Q: What does GGA-PBEsol give for SiCN2 [Pmn21] (+3% biaxial strain in the (001) plane) (remark: without LO-TO splitting)?
A: The ω_max(Γ) is 1127 1/cm.